Calculated properties

Compound, Space group, Case, Functional, Result
1T-NbTe₂, -, -, rVV10, mean density of states in a window of roughly ±0.2 eV centred on E_F 0.690 states/eV per atom; average band velocity magnitude at E_F 4.243 10⁵ m/s
PtPd3, Cmmm, -, OFR2, mean density of states in a window of roughly ±0.2 eV centred on E_F 1.978 states/eV per atom; average band velocity magnitude at E_F 2.709 10⁵ m/s
tetragonal MgNbCo₂, "P4/mmm, tetragonal", on the lattice of MgNbPt2, AM05, mean density of states in a window of roughly ±0.2 eV centred on E_F 1.051 states/eV per atom
trigonal NiCu₃Ag₂, "P-3m1, trigonal", +1% uniaxial strain along [0001], LDA, mean density of states in a window of roughly ±0.2 eV centred on E_F 0.472 states/eV per atom
tetragonal Rh₂Ni₂AsP, "P4mm, tetragonal", -, MS-PBEl, mean density of states in a window of roughly ±0.2 eV centred on E_F 0.137 states/eV per atom
hexagonal MgYAu₂, "P6₃/mmc, hexagonal", -, HSE06, mean density of states in a window of roughly ±0.2 eV centred on E_F 0.503 states/eV per atom
orthorhombic Ti₂Al, "Cmcm, orthorhombic", -, PBEsol, mean density of states in a window of roughly ±0.2 eV centred on E_F 0.985 states/eV per atom; Drude plasma energy ħω_p averaged over directions 2.991 eV; directionally averaged resistivity–mean free path product 13.69 10⁻¹⁶ Ω m²
orthorhombic W₃Al₅, "Pmmm, orthorhombic", -, TM, mean density of states in a window of roughly ±0.2 eV centred on E_F 0.493 states/eV per atom